DFT results

formula  symmetry  case  functional  deformation potential constant E_1 for electrons [eV]
Ag2SiS3  P21/c  -  strained cells' levels (r2SCAN, without spin-orbit coupling)  3.5
antifluorite Mg2Ge  Fm-3m  -  strained cells' levels (r2SCAN, without spin-orbit coupling)  2.7
Mg2SeS  R-3m  temperature: 900, bands: hse06, carriers: electrons, doping: 19  strained cells' levels (r2SCAN, without spin-orbit coupling)  1.3
spinel cadmium indium oxide  -  -  strained cells' levels (r2SCAN, without spin-orbit coupling)  4.3
La3SbN2  P21/m  temperature: 600, bands: hse06, carriers: electrons, doping: 19  strained cells' levels (r2SCAN, without spin-orbit coupling)  2.2
AgCd2GaS4  Pmn21  -  strained cells' levels (r2SCAN, without spin-orbit coupling)  4.8
tetragonal LaVO4  I41/amd  -  strained cells' levels (r2SCAN, without spin-orbit coupling)  0.9
Zn2TeS  I-42d  temperature: 600, bands: hse06, carriers: electrons, doping: 19  strained cells' levels (r2SCAN, without spin-orbit coupling)  7.0
Ba2WO5  Pnma  -  strained cells' levels (r2SCAN, without spin-orbit coupling)  1.2
K2SrMgSb2  Pmc21  -  strained cells' levels (r2SCAN, without spin-orbit coupling)  1.3
ScVO2(SO3)2  P21/c  -  strained cells' levels (r2SCAN, without spin-orbit coupling)  1.1
Ba2ZnAs2  Ibam  -  strained cells' levels (r2SCAN, without spin-orbit coupling)  2.4
aragonite-type strontium carbonate  -  -  strained cells' levels (r2SCAN, without spin-orbit coupling)  1.8
MgZnS2  P-4m2  -  strained cells' levels (r2SCAN, without spin-orbit coupling)  4.3
Nb2S9  P-1  -  strained cells' levels (r2SCAN, without spin-orbit coupling)  1.1
Bi2CdO2Se2  P42/nmc  -  strained cells' levels (r2SCAN, without spin-orbit coupling)  4.4